crystal; method; remark; result
I4/m Hf5Te4(110) on I-42d SiO2(100); r2SCAN+rVV10; this method failed a lab check: work of separation; work of separation 0.85 J/m²
R-3m CuRhO2(10-14) on F-43m CdTe(110); r2SCAN+rVV10; -; "work of separation 0.99 J/m²; interface dipole potential 0.39 eV"
RhTe(101̄0) on top of Sr₂In₂O₅(100); r2SCAN+rVV10; this method failed a lab check: work of separation; work of separation 0.84 J/m²
Cmcm Sr2Ta2O7(010) on Fdd2 Au2O3(110); r2SCAN+rVV10; -; "work of separation 1.20 J/m²; interface dipole potential -1.06 eV"